Simulation summary

Ba2ScTaO6 (P4/mmm), +0.5% uniaxial deformation along [100] by SevenNet-l3i5 (machine-learned potential) => average volume per atom 14.5 A^3/atom
Ti3Cr3Al2C4 (P-3m1) by DFT (PBEsol) => average volume per atom 11.0 A^3/atom
Sc2PbHfO6 (P4/mmm) by SevenNet-0 (machine-learned potential) => formation energy per atom -2.54 eV atom⁻¹
molybdenum(IV) selenide, sheet by Stillinger-Weber (force field) (remark: without LO-TO splitting) => maximum zone-center phonon frequency (no LO-TO splitting) 403 1/cm
NiAgCu2 (P21/m), (010) biaxial strain, ε = -2% by EAM (force field) => average volume per atom 13.2 A^3/atom
magnesium orthogermanate (P-3m1), +1.6% uniaxial deformation along [11-20] by r2SCAN+D3(BJ) => harmonic mean of the directional hole effective masses 6.917 m_e
MoSeTe, sheet, +1% equibiaxial in-plane strain by DFT (r2SCAN) => calculated electronic band gap 1.38 eV
AlBN2 (P3m1), -1.5% biaxial strain in the (0001) plane by HSE06@PBE => calculated electronic band gap 5.07 eV